Cd2Be2S3Se (R3m) (-1.5% uniaxial strain along [1-100], other dimensions held) was studied in r2SCAN, where its frequency of the lowest Γ-point optical mode (negative values denote imaginary frequencies) equals 30.27 1/cm, its mean clamped-ion dielectric constant equals 5.482 and its polarization-averaged long-wavelength refractive index equals 2.341.
Within HSE06+D3, RuO<sub>4</sub> (#121) (pressure: 3 GPa) is found to have a V/N of 14 Å^3/atom.
BeMg2O3 (Imm2) was studied in r2SCAN+D3(BJ)-ATM, where its formation energy equals -2.8 eV per atom.
Within r2SCAN, Hg2Zn3S5 (R3m) (+2% uniaxial strain along [11-20]) (remark: without LO-TO splitting) is found to have a highest phonon wavenumber at q = 0 (without LO–TO splitting) of 335 1/cm.
Within PBEsol, W<sub>8</sub>Pd (#139) is found to have a D(E) averaged from about 0.2 eV below to about 0.2 eV above E<sub>F</sub> of 0.838 states/eV per atom, a G<sub>H</sub> of 99.53 GPa, a VRH Young's modulus of 268.9 GPa, a C11 of 397.0 GPa, a C12 of 262.1 GPa and a C13 of 232.7 GPa.
Pb<sub>4</sub>HgSTe<sub>4</sub> (#160) was studied in PET-OMAD-S (machine-learned potential), where its V/N equals 31 Å^3/atom.
Within r2SCAN, AgCu4Sn (F-43m) is found to have a V/N of 14 Å^3/atom.
Within PET-MAD-S 1.6+D3(BJ) (machine-learned potential), AsAt<sub>3</sub> (#148) is found to have a C44 of 6.23 GPa and a Poisson's ratio (Hill) of 0.229.
Within PBEsol, Ca<sub>2</sub>Nb<sub>2</sub>O<sub>7</sub> (#12) is found to have an elastic Debye temperature θ<sub>D</sub> of 382.6 K.
LiAl<sub>2</sub>S<sub>3</sub>I (#8) was studied in PET-MAD-S 1.6 (machine-learned potential), where its V/N equals 24 Å^3/atom.
Ta<sub>2</sub>O<sub>5</sub> (#59) (+1.6% biaxial strain parallel to (100)) was studied in HSE06+BSE, where its binding energy of the lowest Q = 0 exciton equals 0.823 eV and its real part of the complex refractive index at 589 nm with excitonic effects equals 2.206. Experiment gives unstrained Ta2O5 (phase not stated) a refractive index of 2.24 (single crystal, at 514.5 nm).
La2RhSe (P4/mmm) was studied in PBEsol+DMFT, where its largest persistent d-electron local moment in the paramagnet equals 0.000 μB, its highest instantaneous on-site magnetic moment of the d electrons equals 1.174 μB and its quasiparticle mass enhancement equals 1.017.